Simulation summary

Crystal; Symmetry; Functional; Remark; ΔE_mix vs. P-62m Zr6VSb2 and P-62m Hf6VSb2 [meV/atom]
hafnium zirconium vanadium antimonide HfZr5VSb2; Amm2, orthorhombic; LDA; doubtful: it includes the strain energy of another functional's geometry; 11.15